aqueous Si-O scission with OH⁻ as the etching species (Si(OSiH₃)F₂-OSiH₃ cluster for SiO₂) (3 additional explicit water molecules, 1 M etchant, associative mechanism) was studied in LC-ωPBE-D3(BJ)/SMD//B3LYP-D4 (remark: this method missed its lab check; the change with temperature is unreliable), where its log10 of the Eyring rate per bond in s⁻¹ (80 °C, 1 mol/L of etchant) equals 2.7.
the cleavage of the Si–O bond by aqueous F⁻ in the Si(OH)₃-OSi(OSiH₃)₃ cluster model of SiO₂ (3 additional explicit water molecules, 1 M etchant, associative mechanism) was studied in r²SCAN-D4/SMD//B3LYP-D4 (remark: this method missed its lab check; the change with temperature is unreliable), where its log10 of the Eyring rate per bond in s⁻¹ (80 °C, 1 mol/L of etchant) equals 5.6.
Within ωB97M-V/C-PCM//B3LYP-D4, H₃PO₄ attack on a Ga(OH)₂(H₂O)-PH₂ cluster representing GaP with Ga–P bond rupture in aqueous medium (3 additional explicit water molecules, 1 M etchant, pathway in which the metal first binds the incoming group) (remark: this method missed its lab check; the change with temperature is unreliable; the metal has fewer neighbors than in many solids, so may react far more easily than its film; the metal may hold too few waters; ωB97M-V's barriers on metals are below measured ones) is found to have a log10 of the Eyring rate per bond in s⁻¹ (80 °C, 1 mol/L of etchant) of 0.2 and a log10 of the Eyring rate per bond in s⁻¹ (160 °C, 1 mol/L of etchant) of 2.5.
the aqueous cleavage of the Si-H bond of SiH-H on an edge of a ten-atom cage cut from silicon and capped with H, as on a (100) face (a cluster model of silicon) by OH⁻ (3 further explicit waters, etchant at 1 mol/L, associative path) was studied in ωB97M-V/C-PCM//B3LYP-D4 (remark: this method missed its lab check; the change with temperature is unreliable), where its log10 of the Eyring rate per bond in s⁻¹ (80 °C, 1 mol/L of etchant) equals 1.3.
the aqueous cleavage of the Si-As bond of SiH2(OH)-AsH2 (a cluster model of arsenic-doped silicon) by HF (3 additional explicit water molecules, 1 M etchant, associative mechanism) was studied in r²SCAN-D4/SMD//B3LYP-D4 (remark: this method missed its lab check; the change with temperature is unreliable), where its log10 of the Eyring rate per bond in s⁻¹ (80 °C, 1 mol/L of etchant) equals 4.2.
Within r²SCAN-D4/SMD//B3LYP-D4, the reaction in water in which HO₂⁻ retains its O–O bond while cleaving the W–O bond of a WO₂(OH)-OWO₂OH cluster used to model WO₃ (3 additional explicit water molecules, 1 M etchant, pathway in which the metal first binds the incoming group) (remark: this method missed its lab check; the change with temperature is unreliable; rough, as its top isn't a saddle; the metal has fewer neighbors than in many solids, so may react far more easily than its film; the metal may hold too few waters; ωB97M-V's barriers on metals are below measured ones; forms with a further bridge, which can be much lower, were left out) is found to have a log10 of the Eyring rate per bond in s⁻¹ (80 °C, 1 mol/L of etchant) of 9.2.
the aqueous Ge–Si oxidation reaction between H₂O₂ and the Ge(SiH₃)(OH)₂–SiH₃ molecular cluster model of SiGe (3 additional explicit water molecules, 1 M etchant, stepwise oxidation) was studied in LC-ωPBE-D3(BJ)/SMD//B3LYP-D4 (remark: this method missed its lab check; the change with temperature is unreliable; ωB97M-V's barriers for Ge and SiGe are far above those from measured etch rates), where its log10 of the Eyring rate per bond in s⁻¹ (80 °C, 1 mol/L of etchant) equals -4.9.
the aqueous cleavage of the Si-P bond of SiH2(OH)-PH2 (a cluster model of phosphorus-doped silicon) by HF (3 further explicit waters, etchant at 1 mol/L, associative path) was studied in ωB97M-V/C-PCM//B3LYP-D4 (remark: this method missed its lab check; the change with temperature is unreliable), where its log10 of the Eyring rate per bond in s⁻¹ (80 °C, 1 mol/L of etchant) equals 2.2.